First-principles data

Crystal; Space group; Case; Theory; Remark; Result
monoclinic Cl2CoH4O2; C2/m; tellurium replacing chlorine, 12.5% Te-doped; GGA-PBEsol; doubtful: the cell isn't fully relaxed; "net spin moment of the cell 9 μB; largest spin moment on one atom 2.493 μB"
rhombohedral MgO2Zn; R-3m; nitrogen replacing oxygen, 1 out of 14; PBE+D4; -; "net spin moment of the cell 1 μB; largest spin moment on one atom 0.324 μB"
tetragonal CaCuF4; I4/mcm; oxygen replacing fluorine, 1 out of 16; GGA-PBE; -; "net spin moment of the cell 3 μB; largest spin moment on one atom 0.826 μB"
GaS; -; arsenic replacing sulfur in a sheet, 1 out of 18; GGA-PBE; doubtful; net spin moment of the cell 1 μB